praseodymium platinum fluoride PrPtF₇ (P2₁/c); r²SCAN; mean Bader basin volume V_Bader of Pr: 16.5 Å3; mean Bader basin volume V_Bader of Pt: 12.2 Å3; mean Bader basin volume V_Bader of F: 14.9 Å3